Computed values

At the scalar-relativistic PBE0 level, an isolated pair of neutral Al and Ge atoms (lowest electronic state found, relative to the separate atoms) (remark: not checked against measurements) shows an E_int at R = 0.5 Å of 827.4 eV, an E_int at R = 0.6 Å of 484.8 eV, an E_int at R = 0.7 Å of 281.3 eV, an E_int at R = 0.8 Å of 166.0 eV, an E_int at R = 0.9 Å of 102.2 eV and an E_int at R = 1 Å of 65.86 eV.

According to HSE06, w-GaN:B with B at 4.17% of cation sites (zero external stress, random alloy modelled by one Ga46B2N48 SQS) (remark: the same calculation in r2SCAN+rVV10 missed its lab check) has an ε∞,⊥ of 5.09 and a high-frequency dielectric constant parallel to the c axis of 5.23.

At the r²SCAN+rVV10 level, pyridine adsorbed on a free monolayer of MoS2, with one top S in 16 missing (molecularly adsorbed at 0.72 per nm²) (remark: not checked against measurements) shows an adsorption energy, defined as E(adsorbate/surface) − E(surface) − E(free adsorbate) of -0.47 eV.

At the r²SCAN on r²SCAN+rVV10 geometries level, reacted hexafluorobutadiene (turned into C4HF6 (with H from the slab, on Ru)) on Ru(0001) with 1 ML of H in fcc sites (at a coverage of 0.99/nm²) (remark: other products may be lower) shows a work function (WF) of the surface with the adsorbed species of 5.29 eV.

At the HSE06 on r²SCAN geometries level, an O atom (bonded to 2 In and 1 Ga at 1.81 to 2.18 Å) in amorphous oxide with a metal composition of In:Ga:Zn = 1:3:2 (no defects, quench #2) (remark: such values missed their lab check; a learned potential made the glass) shows a NQCC C_Q for ¹⁷O of 3.81 MHz.

At the r²SCAN+rVV10 level, the reaction C3H7Cl2Si* + H* → C3H8 + Cl2Si* at a full inhibitor layer of trichloro(propyl)silane (bound by Si(nPr)Cl3 + H* → SiC3H7Cl2* + HCl; 2.6 per nm²) on amorphous Si3N4 with 4.3 NH2 and 4.3 NH per nm² (1.16 nm² cell) (remark: this method missed its lab check on layers' densities and losses; its edge-sharing tetrahedra may be unusually reactive; one patch of a glass that a learned potential made; the slab has a lower form) shows an activation energy of 3.31 eV, a reaction energy to the adsorbed products of 0.54 eV, a reaction energy after desorption of the gaseous product of 0.63 eV and a by-product desorption energy of 0.09 eV.

At the rev-vdW-DF2 level, the band of the symmetric C-H stretch of CH3 bonded to Si (3 modes per cell) at the reacting site after the step Si-H* + SiMe3Cl → Si-SiMe3* + HCl on Si(100)-(2×1), with one H on each dimer atom (1.2 nm² cell) (remark: the product may have lower forms) shows a mean length of the bonds involved in the stretch of 1.103 Å.

According to RPBE + a wind-force scattering model, the impurity-diffusion jump of one antimony atom into a neighboring copper vacancy in Cu (space group Fm-3m) (migration path of 2.53 Å, initial-to-final site vector (0, 0.5, 0.5) in crystal coordinates) (remark: the same calculation in r2SCAN missed its lab check) has an electron-wind parameter K = ρZ_wind for I ∥ jump vector, counted negative when the wind drives the atom along the electron flow of -361 μΩ cm.

According to rev-vdW-DF2//r²SCAN+rVV10, the etch step *OH + *OH → *O + H2O(g) (H2O forming from OH and a neighbouring OH; once the site has reacted with 2 HF) on clean surface of amorphous HfO2 (1.19 nm² slab cell) (remark: not checked against measurements; a better way to the gas may need less; one patch of a glass that a learned potential made; the initial surface may have a lower form) has an effective barrier including desorption, defined as the largest rise from any state to a later state of 1.94 eV.

According to r²SCAN+rVV10 + harmonic transition-state theory on rescaled r²SCAN geometries and vibrations, interstitial H diffusion in Mo2C (space group Pbcn) (∥ [100], direction of lowest diffusivity, no quantum tunneling) (remark: not checked against measurements) has a log10 of the diffusion coefficient in m²/s at 100 °C of -21.5, a log10 of the diffusion coefficient in m²/s at 400 °C of -14.6, a log10 of the diffusion coefficient in m²/s at 800 °C of -11.5, a diffusion activation energy Q (from the slope of the Arrhenius plot at 400 °C) of 1.13 eV and a base-10 logarithm of the Arrhenius prefactor for diffusion in m²/s at 400 °C of -6.1.

At the r²SCAN level, one additional F atom incorporated in an amorphous W2N matrix (in one cell, at the highest saddle of the easiest endless path, with nearby atoms W 2.06, W 2.08, W 2.26, W 2.51 Å away) (remark: a learned potential made the glass) shows a Bader atomic charge q(F) of -0.83 e, a F partial volume (approx.) of 10.8 Å3 and a max. host atom displacement (W moves most) of 0.62 Å.

According to RPBE//rev-vdW-DF2, the reaction H2* → 2 H* on Rh(211) precovered with 15.0 H per nm² (1.07 nm² cell) (remark: getting through the layer probably has a higher barrier; it binds differently on the clean surface) has a transition-state destabilisation relative to the clean surface, both energies referenced to the gas (positive = less stable) of 0.54 eV.

According to r²SCAN+rVV10//rev-vdW-DF2, BN adsorbed on Al/Ir-terminated IrAl(110) (remark: the same calculation in rev-vdW-DF2 missed its lab check) has an energy of formation from BH3(g), NH3(g) and H2(g) of -0.80 eV.

At the PBEsol ΔSCF on r²SCAN+rVV10 geometries level, a Zn atom (bonded to 2 C, and to 2 Al of the surface) of intact adsorbed ZnMe2 on bare NiAl (110) substrate (at a coverage of 1.08/nm²) (remark: not checked against measurements; at best metastable, as a reacted form is lower) shows a core-level Zn 2p3/2 binding-energy shift (relative to Zn bonded to 2 C in gaseous ZnMe2, after adding the adsorbate-free surface's work function) of -2.62 eV.

At the r²SCAN+rVV10 level, SiMe4 adsorbed on hydroxylated monoclinic ZrO2(-111), with 4.5 bridging OH per nm² (molecularly adsorbed at 0.75 per nm²) (remark: not checked against measurements) shows an adsorption energy, defined as E(adsorbate/surface) − E(surface) − E(free adsorbate) of -0.60 eV.

According to r²SCAN ΔSCF on HSE06 geometries, an O atom (bonded to 2 Si at 1.62 to 1.63 Å with an angle of 143°; 3.3 Å from the defect's centre; 1.0 Å into the amorphous SiO2 from the Si/SiO2 interface at the channel's lower face) at a Si dangling bond (backed by three Si) (charge +1; 1.0 Å into the Si from the Si/SiO2 interface at the channel's lower face) in a stack of Al-doped HfO2/SiO2 gate stack on Si(001) (remark: atoms' shifts narrowly missed their lab check; one small model of the interface; a final state kept from drawing electrons into an empty level) has a ΔBE of O 1s (reference: mean line inside the a-SiO2 on top of the channel, defect absent) of -0.67 eV.

According to HSE06 on r²SCAN+rVV10 geometries, α-PbO2-type TiO2 with 2 Bi substituted for Ti and 1 O vacancy per 8 formula units (energetically preferred among sampled configurations, mechanically free, P1 structure) (remark: not checked against measurements; the α-PbO2-type cell is probably only metastable; the α-PbO2-type cell is partly reconstructed; the α-PbO2-type cell's phonons weren't tested) has a calculated band gap Eg of 3.64 eV.

According to r²SCAN with HSE06 band edges, Cr on Al's site in wurtzite AlN (space group P63mc) (with the pure elements as reservoirs) (remark: not checked against measurements) has a formation energy for EF in the middle of the band gap of 3.21 eV and a ground-state defect charge for EF − EV = Eg/2 of 1 e.

According to PBEsol + Kubo-Greenwood, a random distribution of aluminum vacancies in Al3Zr (space group Pm-3m) (8% of Al sites, equivalent to 5.8 per 100 total lattice sites, no thermal vibrations, isotropic average) (remark: not checked against measurements) has a residual electrical resistivity of 35.3 μΩ cm and a ratio of residual resistivity ρ0 to defect content of 6.1 μΩ cm per % of sites.

According to r²SCAN, a monolayer of NbOCl2 isostructural with NbOI2 (after relaxation of an initially polar structure) (remark: the same calculation in r2SCAN+rVV10 missed its lab check) has a polar displacement of the metals along the metal-oxygen chain axis of 0.133 Å.

At the PBEsol level, the band of the bend of CH bonded to two C and Ru (mixed with the C-C stretch of CH bonded to two C and Ru; wag of CH2 bonded to two C; the 2nd highest in wavenumber of 5 such; one mode per cell) at the reacting site after the step O-H* + Ru(EtCp)(dmpd) → O-Ru(EtCp)* + Hdmpd (dmpd = 2,4-dimethylpentadienyl) on α-cristobalite SiO2(101) with 4.9 single silanols per nm² (1.6 nm² cell) (remark: not checked against measurements; the product may have lower forms; rough, from few k-points) shows a total in-plane IR intensity per cell (both components added) of 6.4 km/mol.

At the harmonic transition-state theory on rev-vdW-DF2 level, the surface reaction CH3OH(ads) + Br(ads) → CH3O(ads) + HBr(ads) on Mo(111) (remark: this method missed its lab check on barriers) shows a common logarithm of the rate constant of the forward reaction in s⁻¹ per site, at 200 °C and unit coverages of -1.0, a common logarithm of the rate constant of the forward reaction in s⁻¹ per site, at 300 °C and unit coverages of 1.6, a common logarithm of the rate constant of the forward reaction in s⁻¹ per site, at 400 °C and unit coverages of 3.4 and a log10 of the reverse reaction rate per site in s⁻¹ at unit coverages and 300 °C of 12.6.

At the harmonic transition-state theory on rev-vdW-DF2 level, the reaction CH3CH(CH3)OH* → CH3CH(CH2)OH* + H* on Co(0001) (remark: this method missed its lab check on barriers) shows a log10(k1/s⁻¹), forward step, T = 200 °C of 4.4, a log10(k1/s⁻¹), forward step, T = 300 °C of 5.7, a log10(k1/s⁻¹), forward step, T = 400 °C of 6.7, a log10 of the reverse reaction rate per site in s⁻¹ at unit coverages and 300 °C of 6.5 and a log10 γ at 300 °C, γ = reaction probability per gas-surface collision of -5.0.

At the transition-state theory on rev-vdW-DF2//r²SCAN+rVV10 level, the reaction Mo(cht)(CO)3 → Mo(cht)(CO)2* + CO (Mo(cht)(CO)3 = tricarbonyl(cycloheptatriene)molybdenum) on non-crystalline Al2O3 with 7.2 surface OH groups per square nanometer (1.11 nm² surface unit cell, gas-phase pressure of 10 Pa) (remark: not checked against measurements; one patch of a glass that a learned potential made; the slab has a lower form) shows an EA (Arrhenius) for volatile product desorption at 250 °C of 0.18 eV and a log10 of the rate coefficient for desorption of the gaseous product in s⁻¹ at 250 °C of 12.6.